Simulation summary

crystal	symmetry	functional	remark	ΔH_mix relative to Zn2Cd3SeTe4 (Cm) and Zn2Cd3STe4 (Cm) [meV atom⁻¹]
Cd6Zn4SeSTe8	P1, no. 1	LDA	doubtful: it includes the strain energy of another functional's geometry	0.067